{"formula": "rhombohedral In3B4N6As", "sg": "R3m", "xc": "PET-MAD-S 1.6 (machine-learned potential)", "remark": "without LO-TO splitting", "highest phonon wavenumber at q = 0 (without LO–TO splitting) [cm-1]": 1255}
{"formula": "trigonal HgGeTeO6", "sg": "P312", "xc": "SevenNet-l3i5 (machine-learned potential)", "remark": "without LO-TO splitting", "highest phonon wavenumber at q = 0 (without LO–TO splitting) [cm-1]": 665}
{"formula": "tetragonal Sc2CdO4", "sg": "P-42m", "xc": "PBEsol", "remark": "doubtful: two programs disagree under PBEsol; without LO-TO splitting", "highest phonon wavenumber at q = 0 (without LO–TO splitting) [cm-1]": 649}
{"formula": "tetragonal Ni2Si3", "sg": "P-4c2", "xc": "MACE-MPA-0 (machine-learned potential)", "remark": "without LO-TO splitting", "highest phonon wavenumber at q = 0 (without LO–TO splitting) [cm-1]": 411}
{"formula": "rhombohedral Pb3MgS2Se2", "sg": "R3m", "xc": "PET-MAD-S 1.6 (machine-learned potential)", "remark": "without LO-TO splitting", "highest phonon wavenumber at q = 0 (without LO–TO splitting) [cm-1]": 282}
{"formula": "rhombohedral MoV2TiO6", "sg": "R3", "xc": "MACE-MPA-0 (machine-learned potential)", "remark": "doubtful: it relaxed to a cell whose proportions differ from the given one's by over 8%; without LO-TO splitting", "highest phonon wavenumber at q = 0 (without LO–TO splitting) [cm-1]": 634}
{"formula": "orthorhombic CuBa2As2", "sg": "Cmc2_1", "xc": "PET-OMat-S (machine-learned potential)", "remark": "without LO-TO splitting", "highest phonon wavenumber at q = 0 (without LO–TO splitting) [cm-1]": 207}
{"formula": "cubic NiInSb", "sg": "F-43m", "xc": "LDA", "remark": "without LO-TO splitting", "highest phonon wavenumber at q = 0 (without LO–TO splitting) [cm-1]": 163}